With DFT (PBEsol), we obtain for Sc2RuCo3 in R-3m, no. 166 a ΔEf of -0.36 eV per atom.
Calculations on GeSi5 in I-4m2 (-2% uniaxial strain along [110]) with PET-OMat-S (machine-learned potential) yield a κl,avg (300 K) of 58.28 W/m·K, an in-plane (⊥ c) lattice thermal conductivity at room temperature of 64.55 W/m·K and a direction-averaged lattice contribution to the thermal conductivity at room temperature with every element isotopically pure of 64.37 W/m·K.
Calculations on CeNI in P4/nmm, no. 129 with HSE06+D3(BJ) yield a theoretical direct gap Eg,dir of 2.236 eV.
With PET-OMat-S (machine-learned potential), we obtain for Ga2AlIn2N5 in R3m a ΔEf of -0.39 eV per atom.